Computed values

At the r2SCAN+rVV10 level, monoclinic Pd2TeSe3 in C2/m shows a ħω_p of 4.14 eV, a vF,rms of 5.83 ×10⁵ m/s, a bulk resistivity × electron mean free path of 17.6 ×10⁻¹⁶ Ω m², a ħω_p,min of 3.80 eV, an ωp,max of 4.38 eV and a ρ0λ along the best axis of 16.0 ×10⁻¹⁶ Ω m².

According to DFT-r2SCAN, hexagonal HfAuZn in P63/mmc has a ħω_p of 5.64 eV, a vF,rms of 6.39 ×10⁵ m/s, a bulk resistivity × electron mean free path of 10.4 ×10⁻¹⁶ Ω m², a ħω_p,min of 4.00 eV, an ωp,max of 7.96 eV and a ρ0λ along the best axis of 5.34 ×10⁻¹⁶ Ω m².

According to DFT-r2SCAN, monoclinic ScHf3Ni4 in Pm has a ħω_p of 3.10 eV, a vF,rms of 3.02 ×10⁵ m/s, a bulk resistivity × electron mean free path of 16.9 ×10⁻¹⁶ Ω m², a ħω_p,min of 2.95 eV, an ωp,max of 3.23 eV and a ρ0λ along the best axis of 14.5 ×10⁻¹⁶ Ω m².

At the r2SCAN+rVV10 level, monoclinic Y4Sb2AsS in P2/m shows a ħω_p of 3.66 eV, a vF,rms of 7.53 ×10⁵ m/s, a bulk resistivity × electron mean free path of 27.8 ×10⁻¹⁶ Ω m², a ħω_p,min of 3.55 eV, an ωp,max of 3.74 eV and a ρ0λ along the best axis of 26.6 ×10⁻¹⁶ Ω m².

At the DFT-r2SCAN level, cubic Sr2AlIrO6 in Fm-3m shows a ħω_p of 2.11 eV, a vF,rms of 2.68 ×10⁵ m/s and a bulk resistivity × electron mean free path of 30.2 ×10⁻¹⁶ Ω m².

According to DFT-r2SCAN, rhombohedral BaCaAg4In2 in R-3m has a ħω_p of 4.82 eV, a vF,rms of 6.27 ×10⁵ m/s, a bulk resistivity × electron mean free path of 15.4 ×10⁻¹⁶ Ω m², a ħω_p,min of 2.71 eV, an ωp,max of 5.58 eV and a ρ0λ along the best axis of 12.2 ×10⁻¹⁶ Ω m².

According to r2SCAN+rVV10, triclinic BaAuI6 in P-1 has a ħω_p of 2.55 eV, a vF,rms of 7.36 ×10⁵ m/s, a bulk resistivity × electron mean free path of 73.9 ×10⁻¹⁶ Ω m², a ħω_p,min of 0.51 eV, an ωp,max of 4.32 eV and a ρ0λ along the best axis of 29.0 ×10⁻¹⁶ Ω m².

At the DFT-r2SCAN level, monoclinic ScPt2Ga2 in P21/m shows a ħω_p of 3.38 eV, a vF,rms of 4.87 ×10⁵ m/s, a bulk resistivity × electron mean free path of 22.3 ×10⁻¹⁶ Ω m², a ħω_p,min of 2.23 eV, an ωp,max of 4.20 eV and a ρ0λ along the best axis of 14.7 ×10⁻¹⁶ Ω m².

At the DFT-r2SCAN level, tetragonal La5Rh15B4 in P4/mmm shows a ħω_p of 3.21 eV, a vF,rms of 2.87 ×10⁵ m/s, a bulk resistivity × electron mean free path of 15.7 ×10⁻¹⁶ Ω m², a ħω_p,min of 2.44 eV, an ωp,max of 3.53 eV and a ρ0λ along the best axis of 12.7 ×10⁻¹⁶ Ω m².

According to DFT-r2SCAN, orthorhombic Ni2Au2In in Imma has a ħω_p of 4.82 eV, a vF,rms of 5.43 ×10⁵ m/s, a bulk resistivity × electron mean free path of 12.0 ×10⁻¹⁶ Ω m², a ħω_p,min of 4.37 eV, an ωp,max of 5.26 eV and a ρ0λ along the best axis of 10.3 ×10⁻¹⁶ Ω m².

According to DFT-r2SCAN, MnCu7Zn4 in P-1 has a ħω_p of 5.02 eV, a vF,rms of 6.73 ×10⁵ m/s, a bulk resistivity × electron mean free path of 14.3 ×10⁻¹⁶ Ω m², a ħω_p,min of 4.32 eV, an ωp,max of 5.48 eV and a ρ0λ along the best axis of 12.4 ×10⁻¹⁶ Ω m².

At the DFT-r2SCAN level, orthorhombic Pd6In5Sn in Cmmm shows a ħω_p of 6.44 eV, a vF,rms of 9.55 ×10⁵ m/s, a bulk resistivity × electron mean free path of 11.9 ×10⁻¹⁶ Ω m², a ħω_p,min of 6.37 eV, an ωp,max of 6.55 eV and a ρ0λ along the best axis of 11.5 ×10⁻¹⁶ Ω m².